Crystal & Symmetry & System & Theory & Remark & Result \\
\hline
CuAu-type In$_{0.5}$Ga$_{0.5}$As & - & substitutional platinum on the gallium site (Pt$_\text{Ga}$), chemically ordered alloy, most stable configuration at every charge state & r2SCAN & not checked against measurements & lowest principal value of the elastic dipole (positive if it expands the crystal) (charge 0) -5.8 eV; middle principal value of the elastic dipole (positive if it expands the crystal) (charge 0) -1.9 eV; highest principal value of the elastic dipole (positive if it expands the crystal) (charge 0) 4.5 eV \\
wurtzite GaN & P6$_3$mc & tin–beryllium defect pair (Sn$_\text{Ga}$–Be$_\text{Ga}$), lowest formation energy configuration for each q & HSE06 & not checked against measurements & lowest principal value of the elastic dipole (positive if it expands the crystal) (charge 0) -1.9 eV; middle principal value of the elastic dipole (positive if it expands the crystal) (charge 0) -1.5 eV; highest principal value of the elastic dipole (positive if it expands the crystal) (charge 0) -1.0 eV \\
theta-Al$_2$O$_3$ & - & molybdenum at an interstitial site (Mo$_\text{i}$), lowest-energy state along the hop path & HSE06 & a rival form or path lies close; the supercell may bias an open shell's anisotropy; not checked against measurements & lowest principal value of the elastic dipole (positive if it expands the crystal) (charge +2, Fermi level at the valence band top) -1.3 eV; middle principal value of the elastic dipole (positive if it expands the crystal) (charge +2, Fermi level at the valence band top) 17.5 eV; highest principal value of the elastic dipole (positive if it expands the crystal) (charge +2, Fermi level at the valence band top) 44.7 eV \\
monoclinic HfO$_2$ & P2$_1$/c & titanium–silicon defect pair (Ti$_\text{Hf}$–Si$_\text{Hf}$), lowest formation energy configuration for each q & DD-r2SCAN & the spin is unsure; not checked against measurements & lowest principal value of the elastic dipole (positive if it expands the crystal) (charge -2, Fermi level at the valence band top) -4.7 eV; middle principal value of the elastic dipole (positive if it expands the crystal) (charge -2, Fermi level at the valence band top) 3.9 eV; highest principal value of the elastic dipole (positive if it expands the crystal) (charge -2, Fermi level at the valence band top) 11.6 eV \\
4H-SiC & - & chlorine–carbon defect pair (Cl$_\text{C}$–C$_\text{Si}$), lowest formation energy configuration for each q & HSE06 & not checked against measurements & lowest principal value of the elastic dipole (positive if it expands the crystal) (charge +3, Fermi level at the valence band top) -11.0 eV; middle principal value of the elastic dipole (positive if it expands the crystal) (charge +3, Fermi level at the valence band top) 2.9 eV; highest principal value of the elastic dipole (positive if it expands the crystal) (charge +3, Fermi level at the valence band top) 15.5 eV \\
diamond cubic Si & - & antimony–gold defect pair (Sb$_\text{Si}$–Au$_\text{Si}$), lowest formation energy configuration for each q & DD-r2SCAN & - & lowest principal value of the elastic dipole (positive if it expands the crystal) (charge -1, Fermi level at the valence band top) 4.0 eV; middle principal value of the elastic dipole (positive if it expands the crystal) (charge -1, Fermi level at the valence band top) 11.0 eV; highest principal value of the elastic dipole (positive if it expands the crystal) (charge -1, Fermi level at the valence band top) 12.5 eV \\
zinc-blende GaAs & F-43m & Se on As's site next to interstitial H, in its lowest form at each charge & DD-r2SCAN & the pair may not be bound & lowest principal value of the elastic dipole (positive if it expands the crystal) (charge +2, Fermi level at the valence band top) 6.9 eV; middle principal value of the elastic dipole (positive if it expands the crystal) (charge +2, Fermi level at the valence band top) 7.5 eV; highest principal value of the elastic dipole (positive if it expands the crystal) (charge +2, Fermi level at the valence band top) 11.2 eV \\
HfZrO4 & Pc & La on Zr's site next to Sc on Hf's site, an ordered alloy, in its lowest form at each charge & HSE06 & not checked against measurements & lowest principal value of the elastic dipole (positive if it expands the crystal) (charge 0) 13.0 eV; middle principal value of the elastic dipole (positive if it expands the crystal) (charge 0) 16.7 eV; highest principal value of the elastic dipole (positive if it expands the crystal) (charge 0) 23.2 eV \\
wurtzite AlN & - & silicon–scandium defect pair (Si$_\text{Al}$–Sc$_\text{Al}$), lowest formation energy configuration for each q & DD-r2SCAN & not checked against measurements & lowest principal value of the elastic dipole (positive if it expands the crystal) (charge 0) 6.3 eV; middle principal value of the elastic dipole (positive if it expands the crystal) (charge 0) 7.6 eV; highest principal value of the elastic dipole (positive if it expands the crystal) (charge 0) 9.9 eV \\
wurtzite ZnO & - & sodium–copper defect pair (Na$_\text{Zn}$–Cu$_\text{Zn}$), lowest formation energy configuration for each q & r2SCAN & not checked against measurements & lowest principal value of the elastic dipole (positive if it expands the crystal) (charge 0) 2.7 eV; middle principal value of the elastic dipole (positive if it expands the crystal) (charge 0) 2.8 eV; highest principal value of the elastic dipole (positive if it expands the crystal) (charge 0) 4.6 eV \\
zinc-blende ZnSe & F-43m & As on Se's site, in its lowest form at each charge & r2SCAN & the spin is unsure; not checked against measurements & lowest principal value of the elastic dipole (positive if it expands the crystal) (charge +1, Fermi level at the valence band top) 2.0 eV; middle principal value of the elastic dipole (positive if it expands the crystal) (charge +1, Fermi level at the valence band top) 9.0 eV; highest principal value of the elastic dipole (positive if it expands the crystal) (charge +1, Fermi level at the valence band top) 11.0 eV \\
zircon-type HfSiO$_4$ & - & hydrogen–yttrium defect pair (H$_\text{i}$–Y$_\text{Hf}$), lowest formation energy configuration for each q & HSEsol & the pair may not be bound; not checked against measurements & lowest principal value of the elastic dipole (positive if it expands the crystal) (charge -2, Fermi level at the valence band top) 11.6 eV; middle principal value of the elastic dipole (positive if it expands the crystal) (charge -2, Fermi level at the valence band top) 18.3 eV; highest principal value of the elastic dipole (positive if it expands the crystal) (charge -2, Fermi level at the valence band top) 26.0 eV \\
monoclinic ZrO2 & P21/c & Ge on Zr's site next to La on Zr's site, in its lowest form at each charge & HSE06 & not checked against measurements & lowest principal value of the elastic dipole (positive if it expands the crystal) (charge -1, Fermi level at the valence band top) 0.2 eV; middle principal value of the elastic dipole (positive if it expands the crystal) (charge -1, Fermi level at the valence band top) 9.4 eV; highest principal value of the elastic dipole (positive if it expands the crystal) (charge -1, Fermi level at the valence band top) 21.8 eV \\
β-Si$_3$N$_4$ & - & magnesium–aluminum defect pair (Mg$_\text{Si}$–Al$_\text{Si}$), lowest formation energy configuration for each q & r2SCAN & the pair may not be bound; the supercell may bias an open shell's anisotropy; not checked against measurements & lowest principal value of the elastic dipole (positive if it expands the crystal) (charge -2, Fermi level at the valence band top) 18.2 eV; middle principal value of the elastic dipole (positive if it expands the crystal) (charge -2, Fermi level at the valence band top) 25.2 eV; highest principal value of the elastic dipole (positive if it expands the crystal) (charge -2, Fermi level at the valence band top) 26.9 eV \\
C-type Sc$_2$O$_3$ & - & vacancy–titanium defect pair (Va$_\text{Sc}$–Ti$_\text{Sc}$), lowest-energy state along the hop path & r2SCAN & a rival form or path lies close; not checked against measurements & lowest principal value of the elastic dipole (positive if it expands the crystal) (charge -2, Fermi level at the valence band top) -2.2 eV; middle principal value of the elastic dipole (positive if it expands the crystal) (charge -2, Fermi level at the valence band top) 1.1 eV; highest principal value of the elastic dipole (positive if it expands the crystal) (charge -2, Fermi level at the valence band top) 7.5 eV \\
zircon-type ZrSiO$_4$ & - & phosphorus–nitrogen defect pair (P$_\text{Si}$–N$_\text{O}$), lowest formation energy configuration for each q & HSE06 & not checked against measurements & lowest principal value of the elastic dipole (positive if it expands the crystal) (charge 0) -3.9 eV; middle principal value of the elastic dipole (positive if it expands the crystal) (charge 0) 0.2 eV; highest principal value of the elastic dipole (positive if it expands the crystal) (charge 0) 0.6 eV \\
zinc-blende GaP & - & vacancy–tellurium defect pair (Va$_\text{Ga}$–Te$_\text{P}$), lowest formation energy configuration for each q & DD-r2SCAN & not checked against measurements & lowest principal value of the elastic dipole (positive if it expands the crystal) (charge -2, Fermi level at the valence band top) -2.3 eV; middle principal value of the elastic dipole (positive if it expands the crystal) (charge -2, Fermi level at the valence band top) 1.0 eV; highest principal value of the elastic dipole (positive if it expands the crystal) (charge -2, Fermi level at the valence band top) 1.0 eV \\
cubic BAs & F$\bar{4}$3m & substitutional titanium on the boron site (Ti$_\text{B}$), lowest formation energy configuration for each q & r2SCAN & not checked against measurements & lowest principal value of the elastic dipole (positive if it expands the crystal) (charge 0) 17.0 eV; middle principal value of the elastic dipole (positive if it expands the crystal) (charge 0) 17.0 eV; highest principal value of the elastic dipole (positive if it expands the crystal) (charge 0) 21.0 eV \\
cubic diamond (C) & - & vacancy–magnesium defect pair (Va$_\text{C}$–Mg$_\text{C}$), lowest formation energy configuration for each q & HSE06 & the spin is unsure & lowest principal value of the elastic dipole (positive if it expands the crystal) (charge -1, Fermi level at the valence band top) 6.2 eV; middle principal value of the elastic dipole (positive if it expands the crystal) (charge -1, Fermi level at the valence band top) 17.8 eV; highest principal value of the elastic dipole (positive if it expands the crystal) (charge -1, Fermi level at the valence band top) 30.4 eV \\
alpha-quartz SiO$_2$ & - & potassium–boron defect pair (K$_\text{i}$–B$_\text{Si}$), lowest formation energy configuration for each q & DD-r2SCAN & depends on the cell's size; not checked against measurements & lowest principal value of the elastic dipole (positive if it expands the crystal) (charge 0) -1.3 eV; middle principal value of the elastic dipole (positive if it expands the crystal) (charge 0) 5.6 eV; highest principal value of the elastic dipole (positive if it expands the crystal) (charge 0) 12.1 eV \\
rutile SnO2 & P42/mnm & Ca on Sn's site, in its lowest form at each charge & DD-r2SCAN & not checked against measurements & lowest principal value of the elastic dipole (positive if it expands the crystal) (charge -2, Fermi level at the valence band top) 12.6 eV; middle principal value of the elastic dipole (positive if it expands the crystal) (charge -2, Fermi level at the valence band top) 19.1 eV; highest principal value of the elastic dipole (positive if it expands the crystal) (charge -2, Fermi level at the valence band top) 21.0 eV \\
β-Ga$_2$O$_3$ & - & silicon–calcium defect pair (Si$_\text{Ga}$–Ca$_\text{Ga}$), lowest formation energy configuration for each q & HSEsol & the supercell may bias an open shell's anisotropy; not checked against measurements & lowest principal value of the elastic dipole (positive if it expands the crystal) (charge +1, Fermi level at the valence band top) 4.4 eV; middle principal value of the elastic dipole (positive if it expands the crystal) (charge +1, Fermi level at the valence band top) 9.5 eV; highest principal value of the elastic dipole (positive if it expands the crystal) (charge +1, Fermi level at the valence band top) 13.3 eV \\
c-BN & - & vacancy–beryllium defect pair (Va$_\text{B}$–Be$_\text{B}$), lowest-energy state along the hop path & r2SCAN & the pair may not be bound; not checked against measurements & lowest principal value of the elastic dipole (positive if it expands the crystal) (charge -4, Fermi level at the valence band top) 17.6 eV; middle principal value of the elastic dipole (positive if it expands the crystal) (charge -4, Fermi level at the valence band top) 18.1 eV; highest principal value of the elastic dipole (positive if it expands the crystal) (charge -4, Fermi level at the valence band top) 18.3 eV \\
bixbyite In$_2$O$_3$ & - & magnesium–magnesium defect pair (Mg$_\text{In}$–Mg$_\text{In}$), lowest formation energy configuration for each q & r2SCAN & not checked against measurements & lowest principal value of the elastic dipole (positive if it expands the crystal) (charge 0) -12.5 eV; middle principal value of the elastic dipole (positive if it expands the crystal) (charge 0) -8.1 eV; highest principal value of the elastic dipole (positive if it expands the crystal) (charge 0) -4.2 eV \\